UAl3C3 in P63/mmc / r2SCAN meta-GGA / crystallographic density D_x 6.72 g/cc / formation energy ΔE_cp relative to the most competing phases -50 meV per atom / cohesive energy E_c 5.91 eV atom⁻¹ / total DOS at the Fermi energy 0.18 per eV per atom
AlCrVO4 in Imma / r²SCAN+U / crystallographic density D_x 4.62 g/cc / formation energy ΔE_cp relative to the most competing phases 20 meV per atom
K2CrCl4 (potassium tetrachlorochromate(II)) in Cmce / DFT (PBE) / crystallographic density D_x 2.30 g/cc / formation energy ΔE_cp relative to the most competing phases 32 meV per atom / cohesive energy E_c 3.24 eV atom⁻¹
Ca2Ni3Si6 in Cmmm / r2SCAN meta-GGA / crystallographic density D_x 4.12 g/cc / formation energy ΔE_cp relative to the most competing phases -21 meV per atom / cohesive energy E_c 4.76 eV atom⁻¹ / total DOS at the Fermi energy 0.29 per eV per atom
GeOF2 in Cmc21 / r²SCAN+rVV10 / crystallographic density D_x 4.92 g/cc / formation energy ΔE_cp relative to the most competing phases 42 meV per atom / cohesive energy E_c 4.45 eV atom⁻¹
RbLiBeCl4 in Ama2 / DFT (PBE) / crystallographic density D_x 2.09 g/cc / formation energy ΔE_cp relative to the most competing phases -4 meV per atom / cohesive energy E_c 3.47 eV atom⁻¹
MnNiRhSn in F-43m / r2SCAN meta-GGA / crystallographic density D_x 9.50 g/cc / formation energy ΔE_cp relative to the most competing phases 51 meV per atom / cohesive energy E_c 4.52 eV atom⁻¹ / total DOS at the Fermi energy 0.83 per eV per atom
VN2Cl2 in Immm / r²SCAN+rVV10 / crystallographic density D_x 2.66 g/cc / formation energy ΔE_cp relative to the most competing phases 7 meV per atom / cohesive energy E_c 4.53 eV atom⁻¹